Simulation summary

compound, symmetry, system, lab value, theory, result
Sc3Pt2Ga3, -, "film with its surfaces parallel to the (10-10) planes, ~12 Å thick, indexed on the ordered crystal's axes, outermost Pt replaced by Pd", -, BEEF-vdW, electron work function 3.72 eV
SrMg2Rh, Cmcm, "(001) surface, 12.0 Å film", -, SOGGA, electron work function 3.27 eV
NaBiHf2O6, "R3, #146", "P replacing O (2-fold site), substituted fraction x = 1/18", -, r2SCAN+rVV10, cell spin magnetic moment 1 μ_B; maximum site-projected spin moment 0.558 μ_B
LaPtSi2, "Cmcm, #63", "neutral La monovacancy, 32 atoms/cell", -, DFT-HSE06, average DOS within approximately ±0.4 eV of the Fermi level 0.329 states/eV per atom
WMoAl10, P312, "Cd substituting for Al (site 1 of 5), 1 in 30", -, DFT-HSE06, average DOS within approximately ±0.4 eV of the Fermi level 0.147 states/eV per atom
Hf3Te2, "I4/mmm, #139", "atomically thin sheet, 1 layer thick", -, r2SCAN+rVV10, ΔHf -0.62 eV per atom
fcc platinum, -, -, bulk modulus = 280 GPa (isothermal), MACE-MPA-0 (machine-learned potential), compression modulus 250 GPa
Li2PbGeCl6, "R3, #146", "Zn replacing Li (site 1 of 2), substituted fraction x = 1/6", -, DFT-PBEsol, cell spin magnetic moment 1 μ_B; maximum site-projected spin moment 0.296 μ_B